We ran DD-RSH-CAM on Sn on Sb's site in Al2SbAs in P-4m2 (an ordered alloy) and found that its nearest-neighbour Sn–Al distance, charge state +1 is 2.62 Å, its off-centre displacement of the Sn atom at charge +1 is 0.22 Å, its nearest-neighbour Sn–Al distance, charge state 0 is 2.61 Å and its off-centre displacement of the Sn atom at charge 0 is 0.09 Å.